First-principles data

Formula, Space group, Functional, Density of states within about 0.2 eV of the Fermi energy [states/eV per atom]
Ta4Rh3, P6/mmm, HSE12s+SOC, 0.558
tetragonal chromium disilicide, I4/mmm, LDA, 0.096